Calculated properties

diamond cubic silicon, Sb–vacancy pair (V<sub>Si</sub>–Sb<sub>Si</sub>), charge 0, spin 1/2, about Cs symmetry, nucleus: Sb with 3 Si at 2.57 to 2.59 Å, part of the defect, 3.58 Å from the atom with the most spin | HSE06 (remark: the ground state is unsure) | C<sub>Q</sub>(¹²¹Sb): 197 MHz | EFG asymmetry parameter η: 0.19 | Voronoi spin population of the atom: 0.022 electrons | s contribution to the site's PAW-sphere spin magnetisation: 0.009 electrons | p-orbital spin population in the atom's PAW sphere: 0.002 electrons | d-projected spin magnetization within the atom's PAW sphere: 0.003 electrons
HfZrO<sub>4</sub> (HZO) [No. 7], substitutional Sb on the Hf site (Sb<sub>Hf</sub>), polar orthorhombic phase, Hf and Zr in alternate (001) planes, charge -2, spin 1/2, about C1 symmetry, nucleus: Sb with 5 O at 2.04 to 2.45 Å, part of the defect, 3.32 Å from the atom with the most spin | PBEsol on HSE06 geometries (remark: this charge is never the stable one; a lower, rearranged state exists) | C<sub>Q</sub>(¹²¹Sb): 187 MHz | Voronoi spin population of the atom: 0.056 electrons
quartz (silica) [No. 154], substitutional Sb on the Si site (Sb<sub>Si</sub>), charge 0, spin 1/2, about C1 symmetry, nucleus: Sb with 4 O at 1.90 to 1.99 Å, part of the defect and with the most spin | r²SCAN on HSE06 geometries | C<sub>Q</sub>(¹²¹Sb): -199 MHz | Voronoi spin population of the atom: 0.375 electrons
β-silicon nitride, substitutional Sb on the N site (Sb<sub>N</sub>), charge +1, spin 1/2, on the N site with 3 Si at a mean 1.74 Å, about Cs symmetry, nucleus: Sb with 3 Si at 2.41 to 2.61 Å and 2 N at 2.69 Å, part of the defect and with the most spin | DD-PBE0 on HSE06 geometries (remark: this charge is never the stable one) | C<sub>Q</sub>(¹²¹Sb): -422 MHz | Voronoi spin population of the atom: 0.361 electrons
sapphire (alumina), substitutional Sb on the Al site (Sb<sub>Al</sub>), charge -3, spin 1/2, about C1 symmetry, nucleus: Sb with 3 O at 2.12 to 2.34 Å, part of the defect and with the most spin | PBEsol on HSE06 geometries (remark: this charge is never the stable one) | C<sub>Q</sub>(¹²¹Sb): 1163 MHz | Voronoi spin population of the atom: 0.379 electrons